## fragmentation of gaseous MnH(CO)₂⁺ to Mn(CO)₂⁺ and a neutral H atom
ωB97M-V//ωB97X-D3(BJ) results
remark: not checked against measurements
D(0 K): 2.27 eV

## perovskite-phase SrTiO$_3$ with Ba occupying 3 of the Sr sites in 4 formula units, lowest arrangement found, (001) film clamped to the lattice of SrMoO3, space group Pm
HSE06 on r²SCAN+rVV10 geometries results
remark: not checked against measurements; for one orientation of the dopants
theoretical band-gap energy: 3.6 eV

## a free-standing (010) film of 6 cation layers cut from polar orthorhombic (Pca21) ZrO2, polar axis c, at +1.5% biaxial strain, bare
PBEsol on r²SCAN+rVV10 geometries results
remark: not checked against measurements; it may have no barrier to the lower form; only metastable
surface energy σ (mean of both faces, relative to the equally strained crystal): 1.6 J m-2
excess energy over the strain-free bulk monoclinic polymorph (P21/c): 543.3 meV per cation
magnitude of the vacuum-level offset between the two faces: 0.00 eV

## (Al + Ta)-doped rutile TiO$_2$ (8-f.u. cell, Ti sites substituted with 4 Al and 4 Ta), lowest arrangement found, stress-free, space group P-421m, the ideal rutile cell's axes a ≤ b
DFT-PBEsol results
remark: the same calculation in PBEsol on the r2SCAN+rVV10 structure missed its lab check
high-frequency dielectric constant along a: 4.67
b-axis optical permittivity: 4.67
high-frequency dielectric constant along c: 4.88